capacitor stack at 0 V (film: wurtzite Al0.86B0.14N (0001), both electrodes: Ru (0001)), hcp ruthenium contacts strained to fit a film 8 cation layers thick, ordered alloy with the less common cation in zigzag chains, single polarization domain / r2SCAN+rVV10 (remark: not checked against measurements; an interface reacted) / out-of-plane polarization in the film's middle as a share of the bulk's 102 %